| crystal | functional | density of states within about 0.4 eV of the Fermi level [states/eV per atom] | shear modulus (Hill average) [GPa] | Young's modulus (Hill average) [GPa] | energy of mixing from Ta and W in the Im-3m structure [meV/atom] | Poisson's ratio (Hill average) | longitudinal speed of sound in a polycrystal [km/s] |
|---|---|---|---|---|---|---|---|
| CsCl-type TaW | DFT-PBE | 0.720 | 74.74 | 203.7 | -93.20 | 0.363 | 4.419 |